DFT results

glassy InGaZnO4, O atom (neighbours Zn at 1.89 Å (which has 4 O), Zn at 1.91 Å (4 O), In at 2.11 Å (6 O)), defect-free, melt-quenched sample 4, broadened by 1 eV, energy scale aligned to the experimental peak of ZnO by r2SCAN with a full core hole (remark: such values missed their lab check; a learned potential made the glass) -> oxygen K-edge photoabsorption onset (defined by σ reaching 0.25 Mb) 531.54 eV, O K-edge XAS centroid (528–548 eV) 538.20 eV, energy position of peak 1 of 3 in the O K-edge X-ray absorption near-edge structure 535.9 eV, energy position of oxygen K-edge XANES peak 2 of 3 539.1 eV, energy position of peak 3 of 3 in the O K-edge absorption spectrum 544.2 eV